Simulation summary

| crystal | symmetry | case | functional | mean distance from Si to 4 O neighbours (for the defect's Si, 70-site cell, one k-point) [Å] | bond length F-La (the shortest at the defect, 70-site cell, one k-point) [Å] | net spin moment [μB] |
|---|---|---|---|---|---|---|
| hexagonal La₂O₃ | P3̄m1, #164 | F_O–Si_La pair, +2 charge state, 6-fold coordinated O site, Cs symmetry | DFT (r2SCAN) | 1.658 | 2.554 | 0 |